DFT results

Calculations on ScCu4In3O8 (C2/m) ((001)-plane biaxial strain: +0.8%) with DFT (PBE) yield a longest Sc bond length in the first coordination shell of 2.158 Å and an out-of-plane strain ε⊥ for the (001) orientation of -0.854 %.